formula & system & theory & remark & Ag–S bond distance, Ag coordination number 6 [Å] & La–S bond distance, La coordination number 6 [Å] \\
\hline
a CuInP2S6-type monolayer of AgLaP2S6 & uniform polarization reversal at fixed lattice, at the transition state & r²SCAN+rVV10 & not checked against measurements & 2.77 & 2.91 \\